First-principles data

[PBEsol] NbNi in P2_1/m: average distance from the Nb site to its 14 nearest neighbors = 2.837 Å
[r2SCAN] NbTiSiGe3 in C2: average distance from the Nb site to its 14 nearest neighbors = 2.929 Å